First-principles data

* amorphous indium gallium zinc oxide with an atomic ratio of In:Ga:Zn = 1:3:2, O atom (bonded to 1 In, 1 Ga and 1 Zn; 3.02 Å from the defect) at interstitial H (charge -1; as H on metal; nearest metals In at 1.8 Å, Zn at 2.0 Å, In at 2.8 Å, Ga at 2.9 Å and Zn at 3.2 Å): HSE06 on r²SCAN geometries (remark: such values missed their lab check; a learned potential made the glass; usually not the lowest form at this charge) ¹⁷O quadrupolar coupling constant C_Q 5.50 MHz
* amorphous SiC:H with a hydrogen content of 42 at.% (simulation cell Si40C44H60), reaction Si-C + NH3 → Si-NH2 + H-C of one molecule with one Si-C bond, at one 1.88 Å bond picked as typical, with the attacked Si bonded to 4 C, and the leaving C to 2 H and 2 Si at angles of 107°, 108° and 111° to the bond, before the molecule comes: r²SCAN+rVV10 (remark: the glass is a bond-switching model) Bader charge on the attacked Si atom 2.72 e, atoms-in-molecules (AIM) net charge of the leaving carbon -1.46 e
* atomic Cl adsorbed on fluorinated bixbyite Y2O3(111), with 3.1 bridging F per nm², coverage 0.52 per nm²: r²SCAN+rVV10 (remark: not checked against measurements; a self-trapped state could be lower; the gap nearly closes, so it's sensitive to the cell and method) energy of adsorption, negative when adsorption is favorable -2.20 eV, E(adsorbate/surface) − E(surface) − ½E(Cl2) -0.89 eV
* amorphous indium gallium zinc oxide with an atomic ratio of In:Ga:Zn = 5:1:3, 15 O atoms (those within 4 Å of the defect) at an O vacancy holding one H (charge -1; as H on metal; the missing O was bonded to 3 In and 1 Zn; nearest metals In at 1.7 Å, Zn at 2.1 Å, In at 2.5 Å, In at 2.6 Å and In at 3.4 Å): r²SCAN (remark: not checked against measurements; a learned potential made the glass; it may ionize in a larger cell; metals trap two of the electrons, and in HSE06 such forms are almost never as stable as charge +1; without the cell's charged background, about 0.2 eV higher per unit of positive charge) average defect-induced change in the initial-state O 1s binding energy of the same atoms -0.18 eV
* Hf0.5Zr0.5O2 (polar orthorhombic Pca2₁) doped with Mn on 6.25% of the cation sublattice and charge-balanced by vacancies on 3.12% of O sites, fully relaxed, single Hf15Zr15Mn2O62 SQS: HSE06 (remark: not checked against measurements) average ion-clamped dielectric constant ε∞ 4.48
* loss of one H atom from adsorbed CH3C(O)CHC(CH2)O to the Mo(111) surface, leaving CH2C(O)CHC(CH2)O* and H*: harmonic transition-state theory on RPBE//rev-vdW-DF2 decadic logarithm of the forward rate coefficient in s⁻¹ at 200 °C 9.9, decadic logarithm of the forward rate coefficient in s⁻¹ at 300 °C 10.4, decadic logarithm of the forward rate coefficient in s⁻¹ at 400 °C 10.7, 300 °C reverse rate constant per site at unit coverages, log10(k/s⁻¹) 6.1
* an adatom of Te on free-standing monolayer GaTe: r²SCAN+rVV10 + spin-orbit coupling (remark: such values missed their lab check) E(0/1+) - E_VBM -0.11 eV, donor ionization energy (0/1+) 1.82 eV, defect level ε(+1/0) with respect to the vacuum level -5.52 eV, acceptor ionization energy (1-/0) 1.92 eV, E_CBM - E(1-/0) -0.21 eV, defect level ε(0/-1) with respect to the vacuum level -3.49 eV
* gas-phase ion-pair formation e⁻ + GaMe2(OEt) → GaMe(OEt)⁺ + CH3⁻ + e⁻: PBE0-D3(BJ)//ωB97X-D3(BJ) (remark: not checked against measurements) thermodynamic threshold (T = 0 K) 9.58 eV
* amorphous In-Ga-Zn oxide (In:Ga:Zn = 1:3:6), O atom (bonded to 1 In and 3 Zn; 3.73 Å from the defect) at an O vacancy holding one H (charge +1; as H on metal; the missing O was bonded to 1 In, 1 Ga and 2 Zn; nearest metals Ga at 1.9 Å, Zn at 2.0 Å, Zn at 2.4 Å, In at 2.8 Å and Zn at 3.6 Å): LAK on r²SCAN geometries (remark: such values missed their lab check; a learned potential made the glass) ¹⁷O quadrupolar coupling constant C_Q -2.50 MHz
* Zn-Sn co-doped wurtzite AlN with 4.17% Zn and 4.17% Sn on the cation sites, fully relaxed, single Al44Zn2Sn2N48 SQS: r²SCAN+rVV10 volume/cation 21.20 Å³, c/a lattice parameter ratio 1.605, average internal cell parameter u, in units of c 0.3812
* TiSi (titanium monosilicide) (Pnma), suspended (001)-oriented film, 1.25 nm in thickness,, [010] transport at 300 K, slab of 20 atomic layers, each face cut at a mixed Si–Ti layer 1.13 Å above the next such layer: r²SCAN (remark: not checked against measurements) ballistic-limit G/W 5.26 G₀/nm, ballistic conductance per unit area 0.327 ×10¹⁵ S/m², ballistic conductance per unit area relative to bulk 1.30, CRTA conductivity divided by the bulk value at identical τ 0.887
* amorphous HfO2 with 6.7×10¹⁴ OH/cm², reaction [C4H9O3P]H* + Hf(OtBu)4 → [C4H9O3P]Hf(OtBu)3* + tBuOH (Hf(OtBu)4 = tetrakis(tert-butoxo)hafnium) at a full inhibitor layer of butylphosphonic acid (bound by BuPO3H2 + OH* → PC4H10O3* + H2O; 3.3 per nm²), less one molecule per cell,, 1.19 nm² slab cell, gas phase at 10 Pa: transition-state theory on optB88-vdW//r²SCAN+rVV10 (remark: not checked against measurements; crowded by its periodic images; one patch of a glass that a learned potential made; other bonds change too; with estimated vibrations) log10 of the site-normalised net rate (s⁻¹) at 150 °C, parallel reactions not considered 1.1, log10 of the site-normalised net rate (s⁻¹) at 250 °C, parallel reactions not considered 1.3, log10 of the site-normalised net rate (s⁻¹) at 350 °C, parallel reactions not considered 0.1